Computed values

HSE06 predicts that a (100)-oriented surface of FH3K4 (I4/mmm, #139) (8.2 Å film) has a vertical distance between the film's topmost and bottommost nuclei of 5.660 angstrom and a shortest interatomic distance of 2.679 angstrom.

PBEsol gives a (10-10)-oriented surface of AsHfOs (P-62m, #189) (11.3 Å film) a vertical distance between the film's topmost and bottommost nuclei of 9.939 angstrom and a shortest interatomic distance of 2.442 angstrom.